DFT results

Ti3TaNb2W3Al3 [Imm2]
functional: r2SCAN
mean Ta–neighbor distance (8 nearest neighbors): 2.772 Å

TaNb2Co6Cu3 [Immm]
functional: PBEsol
mean Ta–neighbor distance (8 nearest neighbors): 2.499 Å